Computed values

compound, case, functional, remark, result
Mo(HCl)NCl adsorbed on Mo/N-terminated β-Mo2N(001), -, rev-vdW-DF2, -, shortest bond from adsorbate Mo to surface Mo 2.62 Å; shortest bond from adsorbate Cl to surface Mo 2.53 Å; shortest bond from adsorbate N to surface Mo 1.97 Å; longest Mo-Cl bond length within the adsorbate 2.78 Å; Cl-H bond length within the adsorbate 1.30 Å; Mo-N bond length within the adsorbate 1.79 Å
MoOCl4/Mo(110) adsorption system, -, rev-vdW-DF2, "some starts fell apart, so it may be short-lived", shortest bond from adsorbate Mo to surface Mo 2.53 Å; shortest bond from adsorbate Cl to surface Mo 2.54 Å; shortest bond from adsorbate O to surface Mo 2.11 Å; longest Mo-Cl bond length within the adsorbate 2.56 Å; Mo-O bond length within the adsorbate 2.15 Å
"adsorbed MoCl5 on tetragonal MoSi2(112) (Si termination, 19.4 Mo/nm² preadsorbed)", in-plane cell area 1.24 nm², rev-vdW-DF2, the surface itself rearranges; the layer rearranges into a lower form than its reference; an adsorbed state may be short-lived; it may split as it lands, shortest bond from adsorbate Mo to surface Mo 2.65 Å; shortest bond from adsorbate Cl to surface Mo 2.52 Å; longest Mo-Cl bond length within the adsorbate 2.65 Å